protonolysis reaction SiH2I2(g) + PH3(g) → PH2SiH2I(g) + HI(g) by ωB97X-D3(BJ) → Si–I interatomic distance for the bond that reacts in the first reactant 2.41 angstrom, Mayer bond index for the Si-I bond that reacts in the first reactant 1.18, Hirshfeld charge of Si in the first reactant 0.24 e, bond distance d(H–P) (reactant 2, reacting bond) 1.42 angstrom, second-reactant Mayer bond order for the H–P bond that undergoes reaction 0.98
protonolysis reaction SiH2I2(g) + HBr(g) → SiH2BrI(g) + HI(g) by ωB97X-D3(BJ) → Si–I interatomic distance for the bond that reacts in the first reactant 2.41 angstrom, Mayer bond index for the Si-I bond that reacts in the first reactant 1.18, Hirshfeld charge of Si in the first reactant 0.24 e, bond distance d(H–Br) (reactant 2, reacting bond) 1.42 angstrom, second-reactant Mayer bond order for the H–Br bond that undergoes reaction 0.99